At the BEEF-vdW on rev-vdW-DF2 geometries level, an ordered monolayer of the alcohol C8H18O (R-OH → RO* + ½ H2, R = octyl) on bare Ag(111) substrate (molecular coverage 3.97 nm⁻², 2 per periodic cell) (remark: not checked against measurements) shows an average reaction energy per adsorbate (uncoated surface and gas as reference, negative = favourable) of 0.02 eV and a work function of the bare surface of 4.64 eV. At the BEEF-vdW on rev-vdW-DF2 geometries level, an ordered monolayer of the amine C10H6F17N (R-NH2 → RNH2*, R = 1H,1H,2H,2H-perfluorodecyl) on bare Au(111) substrate (molecular coverage 2.29 nm⁻², 1 per periodic cell) (remark: not checked against measurements; without the herringbone reconstruction) shows an average reaction energy per adsorbate (uncoated surface and gas as reference, negative = favourable) of -1.16 eV and a work function of the bare surface of 5.37 eV. At the r2SCAN+rVV10 on rev-vdW-DF2 geometries level, an ordered monolayer of the thiol C6HF5S (R-SH → RS* + H*, R = pentafluorophenyl, H* on a surface anion) on clean rutile SnO2(110) slab (molecular coverage 1.86 nm⁻², 2 per periodic cell) (remark: not checked against measurements; sensitive to the slab's thickness) shows an average reaction energy per adsorbate (uncoated surface and gas as reference, negative = favourable) of -2.72 eV. At the rev-vdW-DF2 level, an ordered monolayer of C6H6O (R-OH → RO* + H*, R = phenyl, H* on a surface anion) on bare Ga2O3(010) in its β phase (molecular coverage 2.91 nm⁻², 2 per periodic cell) (remark: not checked against measurements; the uncoated surface has a lower, rebuilt form) shows an average reaction energy per adsorbate (uncoated surface and gas as reference, negative = favourable) of -2.22 eV and an area-normalized reaction energy with respect to the uncoated substrate and the vapor (negative values favorable) of -6.5 eV/nm².